First-principles data

| formula | space group | case | theory | computed band gap E_g [eV] |
|---|---|---|---|---|
| Li2Se | P63/mmc | - | HSE06 | 3.57 |
| ordered Ba0.5Sr0.5S | R-3m, #166 | - | r2SCAN+rVV10 | 2.59 |
| Sr3In2As4 | Pnnm, #58 | - | HSE06 | 0.80 |
| CrNbI6 | P-31m, #162 | - | HSE06 | 0.87 |
| La2GeI2 | P-3m1 | start: r²SCAN | GW (G0W0@r2SCAN) | 0.56 |
| Ca4BiBr5 | Cmmm | - | HSE06 | 2.34 |
| Lu2YCo6 | R-3m, #166 | no spin | r2SCAN | 0.00 |
| RbNa5Bi2 | P3m1 | - | HSE06 | 0.10 |
| NaCd2AlS4 | I-4, #82 | - | HSEsol | 3.02 |
| RbTaSe3 | Cmc21, #36 | - | HSE06 | 0.07 |
| Zr2TiPb | Fm-3m, #225 | - | PBE | 0.00 |
| B1 barium polonide | - | - | an optimally tuned hybrid with spin-orbit coupling | 1.77 |
| antifluorite Rb2O | Fm-3m | - | r2SCAN+rVV10 | 1.79 |
| Cs2PdBr5 | I4/mmm, #139 | - | HSEsol | 1.75 |
| Li2CuN | Pnma, #62 | - | HSE06 | 0.74 |
| CoNi2Pt | P4/mmm, #123 | - | r2SCAN | 0.00 |